| compound | space group | case | measured | method | remark | result |
|---|---|---|---|---|---|---|
| CoNi | Pmma | - | CoNi (Fm-3m): ordered moment = 1.8 μB (for Co, neutron diffraction) | PBEsol+SOC | - | near-Fermi-level density of states (DOS, window half-width ≈ 0.2 eV) 1.063 states/eV per atom; maximum site-projected spin moment 1.693 Bohr magnetons; magnitude of the largest atomic orbital magnetic moment 0.073 Bohr magnetons |
| Hf$_3$FeIr$_2$ | P4/mmm | +1.2% biaxial strain parallel to (001) | - | r2SCAN | doubtful | near-Fermi-level density of states (DOS, window half-width ≈ 0.2 eV) 0.591 states/eV per atom |
| TiNi3 | Pmmn | - | - | PBEsol | doubtful: the average over energy may be far from the value at the Fermi level itself, and can even change the other way | near-Fermi-level density of states (DOS, window half-width ≈ 0.2 eV) 0.495 states/eV per atom |
| Ru$_3$Se$_4$ | R$\bar{3}$m | - | - | vdW-DF-cx | - | near-Fermi-level density of states (DOS, window half-width ≈ 0.2 eV) 1.159 states/eV per atom |